Computed values

At the one-shot HSE06 on r2SCAN+rVV10 orbitals and geometries level, c-CeO2(111) (fluorite, Fm-3m, free-standing slab, 6 cation layers) (1×2 cell, bare, 2 La on Ce sites and 1 O vacancy per 102 Å² cell, dopants in the outermost cation layer) (remark: not checked against measurements; the k-mesh can miss a band edge) shows an ionisation energy at the face closer to the dopants of 6.95 eV and a far-side ionization potential (IP) of 7.15 eV.

According to optB86b-vdW on r2SCAN geometries, vacancy-mediated Cu diffusion in NbAl3 [I4/mmm, #139] (replacing aluminum, with an aluminum-site vacancy as its partner) (remark: the same calculation in r2SCAN missed its lab check) has an activation energy of diffusion at a fixed vacancy concentration of 1.57 eV.

At the r²SCAN level, Bi migration by the vacancy mechanism in WSi2 [I4/mmm] (on Si's site, paired with a vacancy of Si, rich limits set by the pure elements or spontaneous vacancies, ignoring other compounds) (remark: this method missed its lab check; may not be converged with the cell's size; diffusion in real samples may be far faster) shows a diffusion activation energy at the equilibrium vacancy concentration under W-rich conditions of 1.40 eV and a diffusion activation energy at the equilibrium vacancy concentration under Si-rich conditions of 1.87 eV.

According to r2SCAN+rVV10, initially bare TiN(100), after adsorbing 2.8 S per nm² (0.71 nm² cell) (remark: a rebuilt layer, which a real surface needn't reach) has a broken back-bond count per simulation cell of 2.

At the TASK on r2SCAN geometries level, AlAs (F-43m) with Si replacing 3.12% of the As atoms (6.8×10²⁰ cm⁻³) (periodic neutral impurities, r2SCAN lattice of the undoped host, spin-orbit coupling neglected) (remark: not checked against measurements) shows a free-hole-to-acceptor ratio p/NA of 1.

According to HSE06 on r2SCAN geometries, a Zn atom (bonded to 4 O; 3.76 Å from the defect) at an O vacancy holding one H (charge +1; as H on metal; the missing O was bonded to 1 In and 3 Zn; nearest metals Zn at 1.9 Å, Zn at 2.3 Å, Zn at 2.5 Å, In at 2.8 Å and Zn at 3.8 Å) in amorphous 2:1:2 indium-gallium-zinc oxide (remark: such values missed their lab check; a learned potential made the glass; the sign means little, as η is near 1) has a ⁶⁷Zn C_Q of 21.8 MHz.

According to rev-vdW-DF2//r2SCAN+rVV10, the ligand transfer O* + Hhfac → O-H* + hfac*, which hands hfac to a top Ti atom (originally bonded to 5 O) on bare rutile TiO2(110) (1.15 nm² cell) (remark: not checked against measurements; sensitive to the slab's thickness) has a pre-reaction adsorption energy, negative for a bound state of -0.98 eV, a reaction energy with the separated reactants as the zero of energy of -1.03 eV and a ΔE_rxn from separated reactants to product, lowest-energy surface structure found of -1.78 eV.

According to r2SCAN+rVV10, Ta(110)-supported Zn5 cluster (no reaction with the surface) (remark: this method missed its lab check) has an energy change on going from the flat-lying to the heaped or upright form of 0.67 eV.

According to r2SCAN on HSE06 geometries, the point defect P_Si in ZrSiO4 [I41/amd, #141] (charge 0, spin 1/2, about Cs symmetry, nucleus: O with 1 Si at 1.61 Å and 2 Zr at 2.19 to 2.21 Å, 2.21 Å from the atom with the most spin, mean of 2 alike) (remark: this charge is never the stable one; the sign means little, as η is near 1) has a ¹⁷O nuclear quadrupole coupling e²Qq/h of -2.50 MHz.

At the r2SCAN + one-dimensional multiphonon theory with HSE06 coupling level, the Va_O–N_O complex in β-Ga2O3 [C2/m, #12] (on O bonded to 4 Ga at 2.01 Å on average and O bonded to 4 Ga at 2.01 Å on average, magnetization 1 μB per cell at charge +2 and 0 μB per cell at charge +1, not the lowest-energy form at charge +2) (remark: the host also self-traps holes; the repulsion is overstated; such values missed their lab check badly, and real capture can be far faster) shows a direct non-radiative multiphonon capture cross-section for holes at 300 K, defect initially in charge state +1 of 9.3e-23 cm².

According to r2SCAN+rVV10, the removal of one surface atom as Ag(g) on initially unpassivated silver (111) surface with bromine adsorbed to an areal density of 4.6 atoms/nm² (cell area 0.86 nm²) (remark: not checked against measurements; an upper bound) has an E_rem, lowest value among the sites found, any ligands sourced from the surface of 3.53 eV.

At the HSE06 on r2SCAN geometries level, a Ga atom (bonded to 4 O; 2.36 Å from the defect) at interstitial H (charge -1; as a hydroxyl; nearest metals Ga at 2.4 Å, In at 2.4 Å, In at 2.5 Å, In at 2.7 Å and In at 3.5 Å) in amorphous In-Ga-O with In:Ga = 3:1 (remark: such values missed their lab check; a learned potential made the glass; metals trap two of the electrons, and in HSE06 such forms are almost never as stable as charge +1; includes a lasting rearrangement of the glass) shows a gallium-71 quadrupolar coupling C_Q of 26.1 MHz.

At the LDA level, polar orthorhombic (Pca21) HfO2 with La on 6.25% of the cation sites and H on 3.12% of the anion sites (stress-free, one quasi-random Hf30La2O62H2 cell, single domain, axis 1 the long one and 3 along the polarization as counted from fluorite) (remark: not checked against measurements) shows a stiffness tensor element c44 of 94 GPa, a stiffness tensor element c55 of 92 GPa and a stiffness tensor element c66 of 128 GPa.

At the binary-encounter-Bethe (BEB) theory on G0W0 levels//ωB97X-D3(BJ) level, gaseous BCpCl2 (name: dichloro(cyclopentadienyl)borane) (remark: not checked against measurements) shows an electron-impact ionization rate constant (Maxwellian EEDF, Te = 2 eV) of 5.2e-16 m³/s, an electron-impact ionization rate constant (Maxwellian EEDF, Te = 3 eV) of 4.2e-15 m³/s, an electron-impact ionization rate constant (Maxwellian EEDF, Te = 5 eV) of 2.7e-14 m³/s and an electron-impact ionization rate constant (Maxwellian EEDF, Te = 10 eV) of 1.4e-13 m³/s.

At the r2SCAN+rVV10//rev-vdW-DF2 level, the reaction Al(iPr-amd)(C2H5)2* → Al(iPr-amd)(C2H5)* + C2H5* on Al-terminated NiAl(100) (iPr-amd: N,N'-diisopropylacetamidinate) (remark: this method puts whole depositions too far uphill; a bond is so stretched that an adsorbate may be little more than its pieces) shows a reaction energy with each species adsorbed separately of -1.00 eV.

According to optB88-vdW//rev-vdW-DF2, the net reaction Co(CO)3(NO) (gas) + 2 SiH2I2 (gas) ⟶ CoSi2 (solid) + 3 CO (gas) + NO (gas) + 4 HI (gas) (remark: this method missed its lab check, putting depositions too far uphill) has an electronic contribution to the reaction energy of 5.02 eV, a ΔG at 200 °C with each gas at 1 bar of 1.61 eV, a ΔG at 300 °C with each gas at 1 bar of 0.98 eV and a ΔG at 400 °C with each gas at 1 bar of 0.35 eV.